HSE06 predicts that interstitial H in monoclinic ZrO2 (space group P21/c) (charge 0, spin 1/2, about C1 symmetry, nucleus: Zr with 7 O at 2.13 to 2.26 Å and 1 H at 2.36 Å, with the most spin) (remark: this charge is never the stable one) has a net spin on the atom (in its Voronoi cell) of 0.362 electrons, a net s spin on the atom (in its PAW sphere) of 0.030 electrons, a net d spin on the atom (in its PAW sphere) of 0.269 electrons and a net f spin on the atom (in its PAW sphere) of 0.001 electrons.
ωB97M-V//PBE0-D3(BJ) gives the gas-phase reaction Ti(CH3)2Cp2 → Ti(CH3)Cp2 + CH3 a reaction enthalpy at 298 K of 166.0 kJ/mol.
rev-vdW-DF2 gives solid Ga2(C6H9F3NO)2(Me)4 (C6H9F3NO has SMILES CC(C)(C)N=C([O-])C(F)(F)F) (molecular crystal, space group P21/c, 2 formula units per primitive cell, hypothetical packing copied from the Al analogue, an ordered model of a disordered crystal) a density of 1.591 g/cm³ and a lattice constant along the unique axis of 15.190 Å.
LDA predicts that titanium-doped Hf0.5Zr0.5O2, monoclinic P21/c polymorph, 12.5% cation-site doping (in-plane lattice fixed to the polar phase's (001) plane at 0% biaxial strain, most stable orientation of this phase, one Hf14Zr14Ti4O64 special quasirandom structure) (remark: not checked against measurements) has a shortest edge of the pseudocubic cell of 4.953 Å, a middle edge of the pseudocubic cell of 5.171 Å and a longest edge of the pseudocubic cell of 5.185 Å.
LDA predicts that parallel-stacked bilayer BN (Ab Bc registry) (biaxial strain ε = +1%, site order: bottom to top, uppercase = anion) (remark: not checked against measurements) has a calculated band gap of 4.3 eV.
r²SCAN+rVV10 predicts that the reaction O-H* + Zr(NMe2)4 → O-Zr(NMe2)3* + HNMe2 (Zr(NMe2)4 = tetrakis(dimethylamido)zirconium) on amorphous Al2O3 surface bearing 7.2 OH groups per nm² (A = 1.11 nm² per cell) (remark: this method missed its lab check on barriers; crowded by its periodic images; includes a surface proton's move; one patch of a glass that a learned potential made; the slab has a lower form) has an activation barrier (from the adsorbed state) of 0.18 eV.
PBEsol ΔSCF on HSE06 geometries gives an O atom (bonded to 2 Si at 1.65 to 1.66 Å with an angle of 148°; 3.7 Å from the defect's centre; 0.2 Å into the Si0.75Ge0.25 from the interface) at interstitial H (charge -1; 3.4 Å into the Si0.75Ge0.25 from the interface) in a stack of SiO2/strained-Si0.75Ge0.25(001) (in-plane lattice constant of Si) (remark: atoms' shifts narrowly missed their lab check; one small model of the interface; the alloy is an ordered stand-in) a core-level O 1s binding-energy shift (relative to the same atom without the defect) of -0.29 eV, an initial-state part of the O 1s shift (relative to the same atom without the defect) of -0.30 eV and a final-state (screening) part of the O 1s shift (relative to the same atom without the defect) of 0.01 eV.
r²SCAN with semicore states predicts that an O atom (bonded to 3 Ga at 1.80 to 2.04 Å) in amorphous Ga-Zn oxide (Ga:Zn = 2:1) (defect-free, quenched sample 2) (remark: such values missed their lab check; a learned potential made the glass) has a quadrupole coupling C_Q of ¹⁷O of 4.74 MHz.
DLPNO-CCSD(T)/CBS//B3LYP-D4 plus ωB97M-V/SMD solvation gives HF2⁻-mediated Si–O bond scission in the SiO2 model cluster Si(OSiH3)F2-OSiH3 in water (associative alternative to the lowest reaction path identified, at 1 M etchant with 3 more explicit waters) (remark: this method missed its lab check) a Gibbs energy barrier at 25 °C (largest rise from the reactants or any minimum reached first) of 37.7 kJ/mol.
PBE0-D3(BJ)/SMD//B3LYP-D4 predicts that the aqueous cleavage of the Si-H bond of Si-H on the dimer of a nine-atom cage cut from Si(100) and capped with H (a cluster model of silicon) by F⁻ (microsolvated by 3 extra waters, 1 mol/L etchant, associative route) (remark: this method missed its lab check) has a Gibbs energy of the reactant complex relative to the separated reactants (25 °C) of 31.3 kJ/mol, a Gibbs energy of the first transition state relative to the separated reactants (Si-O forms and 2 H transfers, 25 °C) of 100.0 kJ/mol, a Gibbs energy of the first intermediate relative to the separated reactants (adduct, 25 °C) of 95.9 kJ/mol, a Gibbs energy of the second transition state relative to the separated reactants (Si-F forms, Si-O breaks and 3 H transfers, 25 °C) of 146.2 kJ/mol, a Gibbs energy of the second intermediate relative to the separated reactants (adduct, 25 °C) of 54.1 kJ/mol and a Gibbs energy of the third transition state relative to the separated reactants (Si-H breaks and H transfer, 25 °C) of 129.8 kJ/mol.
r²SCAN+rVV10 predicts that monoclinic (P21/c) Hf0.5Zr0.5O2 with Ga on 6.25% of the cation sites and compensating vacancies on 1.56% of the O sites (clamped to the polar phase's (001) plane at -3% biaxial strain, in its own lowest orientation, one quasi-random Hf15Zr15Ga2O63 cell) (remark: not checked against measurements) has a shortest edge of the pseudocubic cell of 4.876 Å, a middle edge of the pseudocubic cell of 5.086 Å and a longest edge of the pseudocubic cell of 5.394 Å.
r²SCAN+rVV10 predicts that polar orthorhombic (Pca2_1) Hf0.5Zr0.5O2, Sc on 6.25% of cation sites, compensating O vacancies on 1.56% of O sites, uncompensated O vacancies on 1.56% of O sites (σ = 0, single SQS configuration, Hf15Zr15Sc2O62) has a mean Bader charge of Sc of 2.12 e, a mean Bader charge of Hf of 2.72 e, a mean Bader charge of Zr of 2.61 e and a mean Bader charge of O of -1.36 e.
PW6B95-D3(BJ)//ωB97X-D3(BJ) predicts that the gas-phase oxidative addition Ru(Me-amd)2(CO) + H2 → RuH2(Me-amd)2(CO) (Me-amd: N,N'-dimethylacetamidinate) (remark: the same calculation in ωB97M-V missed its lab check on transition metals' reaction enthalpies; a species has a lower, rearranged form) has a reaction enthalpy at 298 K of 21.6 kJ/mol.
PBE0-D3(BJ) gives the gas-phase reaction Ga(iPr-amd) + H2O → Ga(OH) + HiPr-amd (iPr-amd: N,N'-diisopropylacetamidinato) a magnitude of the transition state's imaginary frequency of 67 cm-1, a O-H distance in the transition state (breaking bond) of 1.044 Å, a Ga-N distance in the transition state (breaking bond) of 2.880 Å, a N-H distance in the transition state (forming bond) of 1.548 Å and a Ga-O distance in the transition state (forming bond) of 2.219 Å.
scalar-relativistic ωB97M-V gives an isolated pair of neutral Mg and I atoms (lowest electronic state found, head-on collision, by centre-of-mass energy) (remark: not checked against measurements) a distance of closest approach (at 1 eV) of 1.977 Å, a distance of closest approach (at 3 eV) of 1.864 Å, a distance of closest approach (at 10 eV) of 1.642 Å, a distance of closest approach (at 30 eV) of 1.357 Å, a distance of closest approach (at 100 eV) of 1.029 Å and a distance of closest approach (at 300 eV) of 0.783 Å.
PBEsol ΔSCF on r²SCAN+rVV10 geometries gives a C atom (in C8H13Pt; bonded to 3 H and Pt) of reacted Pt(MeCp)Me3 (split into C8H13Pt (on W) and CH3 (on W)) on bare W(110) surface (adsorption density 0.88 nm⁻²) (remark: not checked against measurements; other products may be lower) a core-level C 1s binding-energy shift (relative to C bonded to 3 H and Pt in gaseous Pt(MeCp)Me3, after adding the adsorbate-free surface's work function) of -1.05 eV.